Computed values

Formula; Symmetry; Method; Result
yttrium copper scandium telluride (YCu₂ScTe₄); P2/m, monoclinic; r²SCAN+rVV10; "energy above hull 29 meV/atom; cohesive energy 4.33 eV/atom; density 5.98 g/cm³; formation energy with spin-orbit coupling -0.963 eV/atom"
AgTeF₅; C2/c, monoclinic; r2SCAN; mean electron effective mass 0.51 electron masses
Fe₄CoSiB₂; I4/mcm, tetragonal; r2SCAN; "resistivity times mean free path along worst axis 13.0 ×10⁻¹⁶ Ω m²; spin polarisation of current 56 %"
SrAg₂SiSe₂S₂; C2, monoclinic; r2SCAN; elastic constant (C46) 0.4 GPa
Ti-Ta-Ir compound TiTa₄Ir₅; P4/mmm, tetragonal; r2SCAN; "absorption of a small sphere in water (400 to 700 nm) 8.0 μm²/μm³; absorption of a small sphere in water (700 to 1350 nm) 7.8 μm²/μm³"
CdMnCrS4; Imma; r2SCAN; "states at the Fermi level per eV per atom of its element (Cd 4d) 0.010; states at the Fermi level per eV per atom of its element (Mn 3d) 0.53; states at the Fermi level per eV per atom of its element (Cr 3d) 0.085; states at the Fermi level per eV per atom of its element (S 3p) 0.27"
lanthanum gold germanide (La₃Au₄Ge₄); Immm, orthorhombic; r2SCAN; "reflectance (450 nm) 45 %; reflectance (550 nm) 47 %; reflectance (633 nm) 49 %; reflectance (650 nm) 49 %"
C₁₇H₁₅CuNO₄; P1̄, triclinic; HSE06; sizes of the largest moments within atomic spheres (Cu) 0.76 μB
Ca-Ir-Ga-Sn compound Ca₂Ir₂Ga₃Sn; Cm, monoclinic; r2SCAN; "unscreened plasma energy of free electrons 4.50 eV; least unscreened plasma energy over polarisations 2.86 eV; lowest plasmon 14.31 eV; plasmonic quality −ε1/ε2 at 633 nm 0.40; sunlight absorbed by an opaque piece 43 %; daylight through a 10 nm film 37 %"
gallium aluminum phosphide (Ga₃AlP₄); P4̄3m, cubic; GW (G0W0 from r²SCAN); calculated band gap 2.46 eV
C22H18Br4O4; C2/m; r²SCAN+rVV10; "electron mass (along b) 0.33 m_e; electron mass (along a) 5.5 m_e; electron mass (normal to the ab plane) 37 m_e"
Zr-Al-Sn compound Zr₅AlSn₃; P6₃/mcm, hexagonal; r2SCAN; "shear modulus 73.3 GPa; Young's modulus 181 GPa; Poisson ratio 0.23; density 7.19 g/cm³; hydrostatic bulk modulus 113 GPa; universal anisotropy index 0.03"
La-Ir-Zn compound La₃IrZn₃; C2/m, monoclinic; r2SCAN; "width of hyperbolic range 0.00 eV; mean interband ε2 from 800 to 2500 nm 42"
Th₂Mn₂Ge₂C; C2/m, monoclinic; r2SCAN; "band centre from the Fermi level (filled shells, Ge 4s) -8.87 eV; electrons per atom (filled shells, Ge 4p) 3.1; band centre from the Fermi level (filled shells, Ge 4p) -2.75 eV; electrons per atom (filled shells, C 2p) 3.3; band centre from the Fermi level (filled shells, C 2p) -3.26 eV"
CuAu14In; Amm2; r2SCAN; "mean Bader charge (Cu) 0.34 e; mean Bader charge (Au) -0.09 e; mean Bader charge (In) 0.89 e"
francium lithium fluoride (FrLiF₂); C2/c, monoclinic; r2SCAN; "electron density of states mass 0.41 m_e; effective density of conduction states at 300 K 6.7e+18 per cm³; distance to the next conduction band 1.37 eV; hole mass 6.2 m_e; hole density of states mass 12 m_e; effective density of valence states at 300 K 1e+21 per cm³"